InGaZnO4 (amorphous, quench rate = 3 K/ps), Zn atom (bonded to 4 O at 1.88 to 2.23 Å), pristine structure from quench run 8 by r2SCAN with semicore states (remark: such values missed their lab check; a learned potential made the glass) → ⁶⁷Zn NMR quadrupolar coupling parameter C_Q 31.9 MHz